Formula & System & Theory & Remark & Result \\
\hline
Cl/Si(001)-(2×1) & band of the Ge-Cl stretch of Cl bonded to Ge (one mode per cell) at the reacting site before the step H(g) + Cl* → HCl(g) (at a surface Ge atom next to Ge), 2.4 nm² supercell & GGA-PBEsol & not checked against measurements & integrated IR absorption intensity per cell, polarised along the surface normal 7.5 km/mol \\
hydroxylated (101) face of α-cristobalite SiO$_{2}$ with 4.9 OH nm⁻² present as single silanols & band of the antisymmetric Si-O stretch of O bonded to two Si (one mode per cell) at the reacting site after the step O-SiH2I* + H2O → O-SiH2(OH)* + HI (earlier: SiH2I2 binds at O-H and loses I as HI), 1.6 nm² supercell & r2SCAN+rVV10 & not checked against measurements; the product may have lower forms & integrated IR absorption intensity per cell, polarised along the surface normal 270 km/mol \\
β-Si$_{3}$N$_{4}$(0001) with NH$_{2}$ and NH coverages of 6.0 and 6.0 nm⁻² & band of the symmetric C-H stretch of CH3 bonded to Si (one mode per cell) at the reacting site after the step N-H* + SiMe2(NMe2)2 → N-SiMe(NMe2)2* + CH4, 1.5 nm² supercell & GGA-PBEsol & not checked against measurements; the product may have lower forms; rough, from few k-points & per-cell infrared absorption intensity summed over x and y in the surface plane 7.8 km/mol \\